{"formula": "Zr2As", "sg": "I4/mmm", "case": "-1% uniaxial strain along [001]", "xc": "DFT (PBEsol)", "average volume per atom [Å³/atom]": 19}
{"formula": "SiSe2O6", "sg": "P2_1/c", "xc": "DFT (r2SCAN)", "average volume per atom [Å³/atom]": 13}
{"formula": "In2SiGeO7", "sg": "P21", "xc": "MACE-MPA-0+D3(BJ) (machine-learned potential)", "ΔH_f [eV/atom]": -2.2}
{"formula": "Hf2GaN", "sg": "P6_3/mmc", "case": "uniaxial strain ε = +1% along [1-100]", "xc": "DFT (r2SCAN)", "average volume per atom [Å³/atom]": 15}
{"formula": "CdZn3Te3Se", "sg": "Pmm2", "xc": "Stillinger-Weber (force field)", "modulus of rigidity (Hill average) [GPa]": 24.42, "E_Hill [GPa]": 64.33, "highest Γ-point phonon frequency of the simulation cell [1/cm]": 303.3, "ΔH_mix relative to CdZn3Se4 (Pmm2) and CdZn3Te4 (Pmm2) [meV atom⁻¹]": 20.72, "Poisson's ratio (Hill)": 0.317, "speed of sound (longitudinal, polycrystalline) [km/s]": 4.008}
{"formula": "TiSi3C4", "sg": "P-4m2", "case": "at 16 GPa", "xc": "DFT (PBEsol)", "average volume per atom [Å³/atom]": 10}
{"formula": "Hg3ZnSTe3", "sg": "R3m", "case": "(11-20) in-plane biaxial strain of +1.2%", "xc": "DFT-LDA", "strain energy per atom [meV atom⁻¹]": 1.989, "avg. in-plane stress (+ = tension) [GPa]": 0.884}
{"formula": "GaAl4As3P2", "sg": "R3m", "xc": "PET-OMAD-S (machine-learned potential)", "bulk elastic modulus [GPa]": 72}
{"formula": "V4C", "sg": "I4_1/amd", "xc": "PET-OMat-S (machine-learned potential)", "ΔH_f [eV/atom]": -0.2}
{"formula": "TaAu", "sg": "P4/mmm", "xc": "DFT-LDA", "DOS within ~0.2 eV of E_F [states/eV per atom]": 0.702, "mean Fermi speed [10⁵ m/s]": 6.124}
{"formula": "Cs2HfCl2I4", "sg": "C2/m", "xc": "DFT (PBEsol)", "ΔH_f [eV/atom]": -1.7}
{"formula": "Sr2MgLi", "sg": "P4mm", "xc": "hybrid DFT (HSE06)", "bulk elastic modulus [GPa]": 15}
{"formula": "LaTaNbIr2", "sg": "I-4m2", "xc": "hybrid DFT (HSE06)", "bulk elastic modulus [GPa]": 162}
{"formula": "Ca3AlN", "sg": "Pm-3m", "xc": "DFT (PBEsol)", "remark": "without LO-TO splitting", "highest Γ-point phonon frequency [1/cm]": 284}
{"formula": "Na2NiZnO4", "sg": "P2/m", "case": "+2.4% axial strain along [100] at fixed cross-section", "xc": "DFT (r2SCAN)", "DOS within ~0.2 eV of E_F [states/eV per atom]": 0.240, "strain energy per atom [meV atom⁻¹]": 4.023, "uniaxial stress σ (positive in tension) [GPa]": 5.272}
{"formula": "LiPd2Ni9", "sg": "P-3m1", "case": "on the lattice of LiPd2Cu9", "xc": "DFT (PBEsol)", "magnetization M [μB/atom]": 0.5}